RhPt3 in R-3m, (11-20) face, film 8.2 angstroms in thickness by vdW-DF-cx → vacuum work function 5.10 eV
CoAg2Cu3 in P-3m1, (11-20) face, film 8.0 angstroms in thickness by WC → net magnetic moment μ 0.28 μB/atom
Cu3Co in R-3m by DFT (r2SCAN) → a-axis length 5.084 Å, c-axis lattice parameter 6.219 Å, ρ 8.931 g/cm³, average nearest-neighbor distance ⟨dNN⟩ 2.540 Å, mean bond length at the Co site for 12-fold coordination 2.541 Å
TiPt4, film, in (001) orientation,, ~14 Å thick, indexed on the ordered crystal's axes, outermost Pt replaced by Au by hybrid DFT (HSE06) → vacuum work function 5.23 eV